Computed values

Compound; System; Functional; Remark; ¹⁷O quadrupolar coupling constant C_Q [MHz]; Asymmetry ηQ of the quadrupole coupling tensor
a-InGaZnO4 (cooling rate 270 K/ps); "O atom (bonded to 1 In, 1 Ga and 1 Zn; 3.27 Å from the defect) at an O vacancy (charge 0; the missing O was bonded to 2 In and 1 Ga; nearest metals Ga at 1.7 Å, In at 2.0 Å, In at 2.5 Å, Zn at 2.9 Å and In at 3.0 Å)"; r2SCAN; "such values missed their lab check; a learned potential made the glass"; 6.51; 0.40